According to r2SCAN+rVV10, Pm-3m ScAl3(110) on Pm-3m FeCo(110) has a work of separation W_sep of 3.88 J m⁻², a d_min (film–substrate) of 2.39 Å and a contact potential difference (CPD) of -0.92 eV.
At the r2SCAN+rVV10 level, Be(0001) on a B-ended aluminium diboride-structured ZrB2(0001) substrate shows a work of separation W_sep of 4.00 J m⁻², a metal–substrate work of adhesion Wa (not exceeding 2σ_metal) of 3.99 J m⁻², a Young–Dupré contact angle of 0 ° and an interfacial separation of 1.63 Å.
At the r2SCAN+rVV10 level, a film of CdP2(100) on CaZnF4(001) shows a work of separation W_sep of 0.53 J m⁻², a d_min (film–substrate) of 2.50 Å and an interface dipole barrier of 0.54 eV.
According to r2SCAN+rVV10, Pm-3m SmRh(100) on Pm-3m YMg(100) has a work of separation W_sep of 4.09 J m⁻², a d_min (film–substrate) of 2.63 Å and a contact potential difference (CPD) of 1.20 eV.
According to r2SCAN+rVV10, Pt(001) on a Pt-ended delafossite-structured PtCoO2(0001) substrate has a work of separation W_sep of 5.22 J m⁻², a metal–substrate work of adhesion Wa (not exceeding 2σ_metal) of 5.00 J m⁻², a Young–Dupré contact angle of 0 ° and an interfacial separation of 2.27 Å.
At the r2SCAN+rVV10 level, a film of MnPt(101) on OsAs2(010) (remark: this method failed a lab check: work of separation) shows a work of separation W_sep of 2.24 J m⁻².
According to r2SCAN+rVV10, a film of TiAl(001) on RuSe2(100) (remark: this method failed a lab check: work of separation) has a work of separation W_sep of 3.44 J m⁻².
At the r2SCAN+rVV10 level, a film of YH2(110) on TiSi2(010) [Cmcm] shows a work of separation W_sep of 2.45 J m⁻², a d_min (film–substrate) of 1.98 Å and a contact potential difference (CPD) of -1.97 eV.
According to r2SCAN+rVV10, Bi(0001) on an orthorhombic perovskite-structured LaGaO3(100) substrate (remark: this method failed a lab check: a work of adhesion's change between two substrates) has a work of separation W_sep of 0.43 J m⁻² and a metal–substrate work of adhesion Wa (not exceeding 2σ_metal) of 0.43 J m⁻².
According to r2SCAN+rVV10, F-43m SiGe(110) on P4mm PbTiO3(100) has a work of separation W_sep of 1.03 J m⁻², a d_min (film–substrate) of 1.62 Å and an interface dipole barrier of 1.13 eV.
At the r2SCAN+rVV10 level, P21 HfZrO4(001) [ferroelectric hafnia (100)] on I23 Bi12SiO20(100) shows a work of separation W_sep of 1.47 J m⁻² and a d_min (film–substrate) of 2.06 Å.
According to r2SCAN+rVV10, a film of Hf(10-11) on BaCu2S2(001) (remark: this method failed a lab check: work of separation) has a work of separation W_sep of 3.41 J m⁻².